DFT results

## Se3TeTi2 in P3m1
MACE-MPA-0 (machine-learned potential) results
remark: doubtful: it includes the strain energy of another functional's geometry
heat of formation: -0.90 eV per atom

## Pb2STe in R-3m
MACE-MPA-0 (machine-learned potential) results
heat of formation: -0.47 eV per atom

## HfSe6Zr2 in R-3, free-standing 2D crystal, number of layers: 1
PBE+D3(BJ) results
heat of formation: -1.23 eV per atom

## C4SiSn3 in P-43m
PET-OMAD-S (machine-learned potential) results
heat of formation: 0.57 eV per atom

## PbSSeSn in Pmm2
SCAN results
remark: doubtful: it includes the strain energy of another functional's geometry
heat of formation: -0.47 eV per atom

## Ga2Ta3 in P4/mbm
PET-MAD-S 1.6 (machine-learned potential) results
heat of formation: -0.35 eV per atom

## SnSSe in P21/m
PBE+D3 results
heat of formation: -0.37 eV per atom

## GeO8Si2Sn in P1
DFT-PBE results
heat of formation: -2.13 eV per atom